Computed values

Compound	Symmetry	System	Method	Result	measured
KYNiO3	Imm2	-	PBEsol	volume 12.7 Å³/atom	-
AlN	-	+1.2% shear strain between [0001] and [1-100]	HSE06	calculated band gap 5.39 eV	unstrained AlN (2H, P63mc): band gap = 6.2 eV (300 K)
CuFe2F6	P42/mnm	-	r²SCAN	largest spin moment on one atom 3.820 μB	-
Mg2GeO4	P-3m1, No. 164	-	LDA	hole mass (harmonic mean over directions) 4.602 m_e	-